DFT results

GaAl3B2N6 (Cm) by PBE → average electron effective mass 0.40 m_0
(10-10)-oriented RhCo surface (R-3m), 6.1 Å film by PBE → average DOS within approximately ±0.2 eV of the Fermi level 1.567 states/eV per atom, spin polarization near the Fermi level -33.11 %, largest local spin magnetic moment μ_spin 1.995 μB
Ag5CuSn2 (Pm) by revTPSS → average DOS within approximately ±0.4 eV of the Fermi level 0.266 states/eV per atom
SrAl4 (I4/mmm), (100) surface, 4.4 Å film by PBEsol → surface energy γ 0.96 J m⁻²